{"formula": "HfZrBr4", "sg": "P21/m", "xc": "r2SCAN+rVV10", "energy of formation [eV per atom]": -1.4}